Task: estimate the GGA-PBEsol result for the (010) surface of LiTaO3 (Cmcm) (3.8 Å film).
Answer: work function 5.54 eV

Task: estimate the GGA-PBE result for the (110) surface of zinc-blende TlBi (7.4 Å film).
Answer: work function 4.17 eV